Simulation summary

- SnCs2TeO6 (space group R3): DFT-r2SCAN (remark: doubtful) harmonic mean of the directional hole effective masses 6.863 m_0
- Al6CuBa (space group P4/mmm): DFT-r2SCAN mean atomic volume 20.4 A^3/atom